DFT results

Formula & System & Theory & Remark & Lowest-energy charge state with the Fermi level at the GaN valence band edge [e] & Equilibrium charge state with E$_{F}$ at the conduction band edge of GaN [e] \\
\hline
Ga-site vacancy close to the interface of SiO$_{2}$ on the polar GaN faces & 0.6 Å into the GaN from interface 1, the Ga face, (0001), of GaN against SiO2, at a site bonded to 3 N + 1 O & hybrid DFT (HSE06) & one site in one model; shallow levels aren't counted; a nearby site is lower; a lower state of another sort isn't counted; includes a wider rearrangement of the stack & 3 & -3 \\
complex of one nitrogen vacancy and 2 hydrogen atoms near the interface of Si$_{3}$N$_{4}$ on the polar surfaces of GaN & 1.4 Å into the GaN from interface 1, the Ga face, (0001), of GaN against Si3N4 & HISS & one site in one model; shallow levels aren't counted; the passivant doesn't stay bonded at the defect; its depth differs with its charge & 3 & -1 \\